alpha-Al2O3 (R-3c), Ga on Al's site, charge +1, spin 1/2, about C1 symmetry, nucleus: Al with 6 O at 1.82 to 2.00 Å, 1.85 Å from the atom with the most spin
functional: r2SCAN on HSE06 geometries
quadrupole coupling constant C$_{Q}$(²⁷Al): -2.95 MHz
net spin within the atom's Voronoi cell: -0.007 electrons